At the PET-OMAD-S (machine-learned potential) level, the (11-20) surface of Cs2K2HgSb2 (space group R-3m, no. 166) (film 6.1 angstroms in thickness) shows a surface energy per unit area of 0.16 J/m².

At the r2SCAN level, the (110) surface of HgSnBi2 (space group Fm-3m) (8.1 Å film) shows a work function Φ of 4.02 eV.

At the r2SCAN level, a (110) thin film of Zr3Fe2Cu (ca. 9 Å thick, outermost copper exchanged for zinc) shows a calculated bandgap of 0.00 eV.

At the PBEsol level, the (001) surface of monoclinic ZrO2 (space group P21/c) (5.2 Å film) shows an electron affinity (EA) of 3.20 eV. When ZrO2 (phase not stated) is measured, the electron affinity is 2.5 eV.

At the r²SCAN+rVV10 level, the (11-20) surface of NiPtO3 (space group R-3, no. 148) (film 7.7 angstroms in thickness) (remark: not the ground state) shows a maximum local spin moment of 1.583 μ_B.

At the HSE06 level, ScAgSn (space group P-6m2, no. 187) shows a DOS within ~0.2 eV of EF of 0.387 states/eV per atom and a mean magnitude of the group velocity on the Fermi surface of 6.970 10⁵ m/s.

At the TM level, the (001) surface of NaAlSe2 (space group C2/m, no. 12) (film 11.3 angstroms in thickness) shows an electron affinity (EA) of 3.37 eV.

According to HSE06, the (11-20) surface of RhAl3 (space group P63/mmc, no. 194) (film 4.3 angstroms in thickness) has a calculated bandgap of 0.00 eV.